DFT results

1. Cu3Al [Pmmn]: r2SCAN square root of the a-axis mean-square displacement of Cu at 298 K 0.078 Å, rms vibrational amplitude of Cu in the b direction at 298 K 0.080 Å, rms displacement of Cu along c at 298 K 0.080 Å, square root of the a-axis mean-square displacement of Al at 298 K 0.077 Å, rms vibrational amplitude of Al in the b direction at 298 K 0.079 Å, rms displacement of Al along c at 298 K 0.080 Å